First-principles data

BaFeO3 (P63/mmc)
functional: r2SCAN+U
average Ba Bader charge: 1.61 e
average Fe Bader charge: 1.91 e
average O Bader charge: -1.17 e

IrPdTi6 (Pm-3)
functional: DFT (r2SCAN)
J_s: 0.078 T
spin polarization at E_F: 3 %